AlSn (space group P6_3/mmc), lattice fixed to that of GaSn; PET-MAD-S 1.6 (machine-learned potential) (remark: without LO-TO splitting); maximum zone-center phonon frequency (no LO-TO splitting) 272 1/cm
Sc2InN3 (space group P4/mmm), uniaxial [001] strain of +4.5%; DFT-PBEsol (remark: without LO-TO splitting); maximum zone-center phonon frequency (no LO-TO splitting) 559 1/cm